[PBE] orthorhombic iridium molybdenum oxide IrMoO5 (No. 38), +1.5% isotropic strain within the (001) plane: maximum first-shell O–neighbour separation r_max = 2.059 Å, ε_⊥ (normal to the (001) plane) = -0.581 %